Q: What does PET-OMAD-S (machine-learned potential) give for Sn3WN6 in #36?
A: The shear modulus (Hill average) is 66.59 GPa, the Young's modulus (Hill average) is 171.2 GPa, the Poisson's ratio (Hill average) is 0.286, the longitudinal speed of sound in a polycrystal is 5.224 km/s, the transverse speed of sound in a polycrystal is 2.861 km/s and the elastic Debye temperature is 406.7 K.

Q: What does rSCAN give for Zn4ScAlO7 in #194 (remark: doubtful: it includes the strain energy of another functional's geometry)?
A: The formation energy is -2.4 eV per atom.

Task: estimate the HSE06 hybrid DFT result for Pd3Cu7 in C2/m (+1.2% uniaxial strain along [001]).
Answer: volume 13 Å³ per atom

Q: What does BLYP give for TiVO4 in #26?
A: The density of states within about 0.4 eV of the Fermi level is 0.215 states/eV per atom, the spin polarisation near the Fermi level is 76.83 % and the largest spin moment on one atom is 0.976 μB.